Calculated properties

Compound  System  Method  Remark  Result
a-InGaZnO4 (low density, 4.75 g/cc)  O atom (bonded to 2 In and 1 Zn; 3.94 Å from the defect) at interstitial H (charge -1; as H on metal; nearest metals Ga at 1.7 Å, Zn at 1.7 Å, Zn at 3.4 Å, In at 3.6 Å and Zn at 3.6 Å)  r²SCAN  not checked against measurements; a learned potential made the glass; usually not the lowest form at this charge; without the cell's charged background, about 0.2 eV higher per unit of positive charge; with the core hole its sign may differ  O 1s BE shift (initial state only) vs. mean O BE of the defect-free film -0.73 eV; initial-state O 1s core-level shift (CLS) from the same atom's binding energy in the pristine structure -0.08 eV
amorphous oxide with a metal composition of In:Ga:Zn = 2:1:1  O atom (bonded to 3 In; 3.04 Å from the defect) at an O vacancy (charge +2; the missing O was bonded to 3 In; nearest metals In at 2.2 Å, In at 2.5 Å, Ga at 2.7 Å, Zn at 2.7 Å and Zn at 2.8 Å)  r²SCAN  not checked against measurements; a learned potential made the glass; includes a lasting rearrangement of the glass; without the cell's charged background, about 0.2 eV higher per unit of positive charge; with the core hole its sign may differ  O 1s BE shift (initial state only) vs. mean O BE of the defect-free film 0.07 eV; initial-state O 1s core-level shift (CLS) from the same atom's binding energy in the pristine structure 0.50 eV
amorphous oxide with a metal composition of In:Ga:Zn = 4:2:3  O atom (bonded to 1 In, 1 Ga and 2 Zn; 2.59 Å from the defect) at interstitial H (charge -1; as H on metal; nearest metals Zn at 1.7 Å, In at 2.0 Å, Ga at 2.5 Å, Zn at 3.0 Å and In at 3.1 Å)  r²SCAN  not checked against measurements; a learned potential made the glass; usually not the lowest form at this charge; includes a lasting rearrangement of the glass; without the cell's charged background, about 0.2 eV higher per unit of positive charge; with the core hole its sign may differ  O 1s BE shift (initial state only) vs. mean O BE of the defect-free film 0.58 eV; initial-state O 1s core-level shift (CLS) from the same atom's binding energy in the pristine structure -0.25 eV
amorphous oxide with a metal composition of In:Ga:Zn = 3:1:1  O atom (bonded to 3 In and 1 Zn; to 3 In without the defect; 2.22 Å from the defect) at an O vacancy holding one H (charge +1; as H on metal; the missing O was bonded to 1 In and 3 Zn; nearest metals Zn at 2.0 Å, Zn at 2.1 Å, Zn at 2.4 Å, In at 2.5 Å and In at 3.0 Å)  r²SCAN  not checked against measurements; a learned potential made the glass; without the cell's charged background, about 0.2 eV higher per unit of positive charge; with the core hole its sign may differ  O 1s BE shift (initial state only) vs. mean O BE of the defect-free film 0.50 eV; initial-state O 1s core-level shift (CLS) from the same atom's binding energy in the pristine structure 0.47 eV
amorphous InGaO_x (In/Ga = 2/1)  O atom (bonded to 4 In; 3.78 Å from the defect) at interstitial H (charge -1; as H on metal; nearest metals In at 1.9 Å, In at 1.9 Å, In at 2.8 Å, In at 3.0 Å and In at 3.3 Å)  r²SCAN  not checked against measurements; a learned potential made the glass; usually not the lowest form at this charge; includes a lasting rearrangement of the glass; without the cell's charged background, about 0.2 eV higher per unit of positive charge; with the core hole its sign may differ  O 1s BE shift (initial state only) vs. mean O BE of the defect-free film 0.08 eV; initial-state O 1s core-level shift (CLS) from the same atom's binding energy in the pristine structure -0.02 eV
amorphous oxide with a metal composition of In:Ga:Zn = 1:3:6  O atom (bonded to 2 Ga and 1 Zn; 2.90 Å from the defect) at an O vacancy holding one H (charge -1; as H on metal; the missing O was bonded to 1 In, 1 Ga and 1 Zn; nearest metals Ga at 2.1 Å, Zn at 2.3 Å, Zn at 3.1 Å, In at 3.4 Å and Zn at 3.5 Å)  r²SCAN  not checked against measurements; a learned potential made the glass; it may ionize in a larger cell; metals trap two of the electrons, and in HSE06 such forms are almost never as stable as charge +1; without the cell's charged background, about 0.2 eV higher per unit of positive charge; with the core hole its sign may differ  O 1s BE shift (initial state only) vs. mean O BE of the defect-free film -0.05 eV; initial-state O 1s core-level shift (CLS) from the same atom's binding energy in the pristine structure -0.12 eV
amorphous InZnO_x (In/Zn = 1/5)  O atom (bonded to 4 Zn; 2.49 Å from the defect) at interstitial H (charge -1; as H on metal; nearest metals Zn at 1.6 Å, Zn at 1.9 Å, Zn at 2.4 Å, Zn at 2.4 Å and Zn at 2.9 Å)  r²SCAN  not checked against measurements; a learned potential made the glass; usually not the lowest form at this charge; without the cell's charged background, about 0.2 eV higher per unit of positive charge; with the core hole its sign may differ  O 1s BE shift (initial state only) vs. mean O BE of the defect-free film -0.57 eV; initial-state O 1s core-level shift (CLS) from the same atom's binding energy in the pristine structure -0.01 eV
amorphous oxide with a metal composition of In:Ga:Zn = 4:1:1  O atom (neighbours Ga at 1.90 Å (which has 5 O), In at 2.01 Å (5 O), In at 2.07 Å (6 O)), defect-free, quenched sample 3  r²SCAN  not checked against measurements; a learned potential made the glass  O 1s BE shift (initial state only) vs. mean O BE of the defect-free film 0.07 eV
amorphous oxide with a metal composition of In:Ga:Zn = 3:1:2  O atom (bonded to 2 In and 2 Zn; 3.52 Å from the defect) at interstitial H (charge -1; as H on metal; nearest metals In at 1.8 Å, In at 2.0 Å, In at 2.8 Å, In at 3.0 Å and In at 3.4 Å)  r²SCAN  not checked against measurements; a learned potential made the glass; usually not the lowest form at this charge; includes a lasting rearrangement of the glass; without the cell's charged background, about 0.2 eV higher per unit of positive charge; with the core hole its sign may differ  O 1s BE shift (initial state only) vs. mean O BE of the defect-free film -0.14 eV; initial-state O 1s core-level shift (CLS) from the same atom's binding energy in the pristine structure 0.07 eV
amorphous oxide with a metal composition of In:Ga:Zn = 1:1:2  O atom (bonded to 2 In, 1 Ga and 1 Zn; 2.32 Å from the defect) at interstitial H (charge -1; as a hydroxyl; nearest metals Ga at 2.3 Å, Zn at 2.4 Å, Zn at 2.5 Å, Zn at 2.5 Å and In at 3.1 Å)  r²SCAN  not checked against measurements; a learned potential made the glass; it may ionize in a larger cell; metals trap two of the electrons, and in HSE06 such forms are almost never as stable as charge +1; without the cell's charged background, about 0.2 eV higher per unit of positive charge; with the core hole its sign may differ  O 1s BE shift (initial state only) vs. mean O BE of the defect-free film -0.40 eV; initial-state O 1s core-level shift (CLS) from the same atom's binding energy in the pristine structure -0.07 eV
amorphous In-Ga-Zn oxide (In:Ga:Zn = 1:3:2)  O atom (bonded to 1 In and 2 Ga; 3.04 Å from the defect) at an O vacancy holding one H (charge +1; as H on metal; the missing O was bonded to 3 Ga and 1 Zn; nearest metals Ga at 1.8 Å, Ga at 2.2 Å, Ga at 2.3 Å, Zn at 2.3 Å and Ga at 2.9 Å)  r²SCAN  not checked against measurements; a learned potential made the glass; without the cell's charged background, about 0.2 eV higher per unit of positive charge; with the core hole its sign may differ  O 1s BE shift (initial state only) vs. mean O BE of the defect-free film 0.09 eV; initial-state O 1s core-level shift (CLS) from the same atom's binding energy in the pristine structure 0.10 eV
amorphous oxide with a metal composition of In:Ga:Zn = 5:1:3  O atom (bonded to 2 In and 1 Zn; to 3 In and 1 Zn without the defect; 2.45 Å from the defect) at interstitial H (charge -1; as H on metal; nearest metals Zn at 1.7 Å, In at 1.7 Å, Zn at 2.5 Å, In at 3.1 Å and In at 3.3 Å)  r²SCAN  not checked against measurements; a learned potential made the glass; usually not the lowest form at this charge; without the cell's charged background, about 0.2 eV higher per unit of positive charge; with the core hole its sign may differ  O 1s BE shift (initial state only) vs. mean O BE of the defect-free film -0.57 eV; initial-state O 1s core-level shift (CLS) from the same atom's binding energy in the pristine structure -0.62 eV
amorphous In-Ga-Zn oxide (In:Ga:Zn = 2:2:1)  O atom (bonded to 2 In and 1 Ga; 3.91 Å from the defect) at interstitial H (charge +1; as a hydroxyl; nearest metals Ga at 2.3 Å, Ga at 2.5 Å, Ga at 2.6 Å, In at 2.7 Å and In at 3.5 Å)  r²SCAN  not checked against measurements; a learned potential made the glass; includes a lasting rearrangement of the glass; without the cell's charged background, about 0.2 eV higher per unit of positive charge; with the core hole its sign may differ  O 1s BE shift (initial state only) vs. mean O BE of the defect-free film 0.15 eV; initial-state O 1s core-level shift (CLS) from the same atom's binding energy in the pristine structure 0.03 eV
amorphous InGaO_x (In/Ga = 3/1)  O atom (bonded to 1 In and 2 Ga; 3.84 Å from the defect) at interstitial H (charge -1; as a hydroxyl; nearest metals Ga at 2.4 Å, Ga at 2.5 Å, In at 2.7 Å, Ga at 2.8 Å and In at 3.0 Å)  r²SCAN  not checked against measurements; a learned potential made the glass; it may ionize in a larger cell; metals trap two of the electrons, and in HSE06 such forms are almost never as stable as charge +1; includes a lasting rearrangement of the glass; without the cell's charged background, about 0.2 eV higher per unit of positive charge; with the core hole its sign may differ  O 1s BE shift (initial state only) vs. mean O BE of the defect-free film -0.15 eV; initial-state O 1s core-level shift (CLS) from the same atom's binding energy in the pristine structure 0.01 eV
amorphous oxide with a metal composition of In:Ga:Zn = 5:1:6  O atom (bonded to 1 In and 3 Zn; to 3 Zn without the defect; 2.62 Å from the defect) at interstitial H (charge -1; as H on metal; nearest metals Zn at 1.7 Å, In at 2.0 Å, In at 2.6 Å, Zn at 3.0 Å and Ga at 3.1 Å)  r²SCAN  not checked against measurements; a learned potential made the glass; usually not the lowest form at this charge; without the cell's charged background, about 0.2 eV higher per unit of positive charge; with the core hole its sign may differ  O 1s BE shift (initial state only) vs. mean O BE of the defect-free film 0.44 eV; initial-state O 1s core-level shift (CLS) from the same atom's binding energy in the pristine structure 0.26 eV
amorphous In-Zn oxide (In:Zn = 2:1)  O atom (of a hydroxyl; neighbours Zn at 2.02 Å (which has 4 O), Zn at 2.13 Å (5 O), In at 2.24 Å (6 O); H at 0.982 Å; 0.98 Å from the defect) at interstitial H (charge +1; as a hydroxyl; nearest metals Zn at 2.3 Å, In at 2.6 Å, In at 2.6 Å, Zn at 2.6 Å and In at 2.9 Å)  r²SCAN  not checked against measurements; a learned potential made the glass; without the cell's charged background, about 0.2 eV higher per unit of positive charge; with the core hole its sign may differ  O 1s BE shift (initial state only) vs. mean O BE of the defect-free film 0.88 eV; initial-state O 1s core-level shift (CLS) from the same atom's binding energy in the pristine structure 0.97 eV
amorphous oxide with a metal composition of In:Ga:Zn = 1:4:1  O atom (neighbours Ga at 1.86 Å (which has 4 O), Ga at 1.88 Å (4 O), Zn at 1.99 Å (3 O); 2.93 Å from the defect) at an O vacancy holding one H (charge +1; as H on metal; the missing O was bonded to 1 In and 2 Ga; nearest metals Zn at 2.0 Å, In at 2.3 Å, Ga at 2.7 Å, Ga at 3.1 Å and Ga at 3.4 Å)  r²SCAN  not checked against measurements; a learned potential made the glass; includes a lasting rearrangement of the glass; without the cell's charged background, about 0.2 eV higher per unit of positive charge; with the core hole its sign may differ  O 1s BE shift (initial state only) vs. mean O BE of the defect-free film 0.35 eV; initial-state O 1s core-level shift (CLS) from the same atom's binding energy in the pristine structure 0.66 eV
amorphous GaZnO_x (Ga/Zn = 2/1)  O atom (bonded to 2 Ga and 1 Zn; 2.78 Å from the defect) at interstitial H (charge -1; as H on metal; nearest metals Zn at 1.7 Å, Zn at 1.8 Å, Zn at 1.9 Å, Ga at 3.1 Å and Ga at 3.5 Å)  r²SCAN  not checked against measurements; a learned potential made the glass; usually not the lowest form at this charge; includes a lasting rearrangement of the glass; without the cell's charged background, about 0.2 eV higher per unit of positive charge; with the core hole its sign may differ  O 1s BE shift (initial state only) vs. mean O BE of the defect-free film -0.55 eV; initial-state O 1s core-level shift (CLS) from the same atom's binding energy in the pristine structure 0.03 eV
amorphous GaZnO_x (Ga/Zn = 1/5)  O atom (bonded to 2 Ga and 1 Zn; 2.53 Å from the defect) at an O vacancy holding two H (charge +2; as one H on metal and a hydroxyl; the missing O was bonded to 2 Ga and 1 Zn; nearest metals Ga at 1.4 Å, Zn at 1.9 Å, Ga at 2.3 Å, Zn at 3.6 Å and Zn at 3.6 Å)  r²SCAN  not checked against measurements; a learned potential made the glass; includes a lasting rearrangement of the glass; without the cell's charged background, about 0.2 eV higher per unit of positive charge; with the core hole its sign may differ  O 1s BE shift (initial state only) vs. mean O BE of the defect-free film 0.41 eV; initial-state O 1s core-level shift (CLS) from the same atom's binding energy in the pristine structure 0.23 eV
amorphous Ga-Zn oxide (Ga:Zn = 1:2)  O atom (bonded to 4 Zn; 2.86 Å from the defect) at an O vacancy holding two H (charge 0; as two H on metals; the missing O was bonded to 1 Ga and 3 Zn; nearest metals Zn at 1.6 Å, Ga at 1.9 Å, Zn at 1.9 Å, Zn at 3.0 Å and Zn at 3.2 Å)  r²SCAN  not checked against measurements; a learned potential made the glass; with the core hole its sign may differ  O 1s BE shift (initial state only) vs. mean O BE of the defect-free film 0.04 eV; initial-state O 1s core-level shift (CLS) from the same atom's binding energy in the pristine structure 0.11 eV
amorphous oxide with a metal composition of In:Ga:Zn = 1:1:4  O atom (neighbours Ga at 1.85 Å (which has 4 O), Zn at 1.90 Å (4 O), Zn at 1.97 Å (4 O)), defect-free, quenched sample 2  r²SCAN  not checked against measurements; a learned potential made the glass  O 1s BE shift (initial state only) vs. mean O BE of the defect-free film 0.27 eV
amorphous In-Ga-Zn oxide (In:Ga:Zn = 3:2:1)  O atom (bonded to 3 In; 2.86 Å from the defect) at an O vacancy (charge +2; the missing O was bonded to 3 In and 1 Ga; nearest metals In at 2.1 Å, In at 2.5 Å, In at 2.5 Å, Ga at 2.8 Å and Ga at 3.7 Å)  r²SCAN  not checked against measurements; a learned potential made the glass; without the cell's charged background, about 0.2 eV higher per unit of positive charge; with the core hole its sign may differ  O 1s BE shift (initial state only) vs. mean O BE of the defect-free film -0.22 eV; initial-state O 1s core-level shift (CLS) from the same atom's binding energy in the pristine structure 0.09 eV
amorphous InGaO_x (In/Ga = 1/1)  O atom (neighbours Ga at 1.90 Å (which has 4 O), Ga at 2.01 Å (5 O), Ga at 2.08 Å (6 O), In at 2.25 Å (6 O); 3.87 Å from the defect) at interstitial H (charge -1; as H on metal; nearest metals In at 1.9 Å, In at 2.3 Å, In at 2.7 Å, In at 3.2 Å and Ga at 3.4 Å)  r²SCAN  not checked against measurements; a learned potential made the glass; usually not the lowest form at this charge; without the cell's charged background, about 0.2 eV higher per unit of positive charge; with the core hole its sign may differ  O 1s BE shift (initial state only) vs. mean O BE of the defect-free film 0.17 eV; initial-state O 1s core-level shift (CLS) from the same atom's binding energy in the pristine structure -0.41 eV
amorphous oxide with a metal composition of In:Ga:Zn = 1:2:1  O atom (bonded to 2 Ga and 1 Zn; 3.11 Å from the defect) at an O vacancy (charge 0; the missing O was bonded to 3 Ga; nearest metals Ga at 1.6 Å, Ga at 1.6 Å, Ga at 2.4 Å, Ga at 3.2 Å and Zn at 3.4 Å)  r²SCAN  not checked against measurements; a learned potential made the glass; with the core hole its sign may differ  O 1s BE shift (initial state only) vs. mean O BE of the defect-free film 0.49 eV; initial-state O 1s core-level shift (CLS) from the same atom's binding energy in the pristine structure 0.34 eV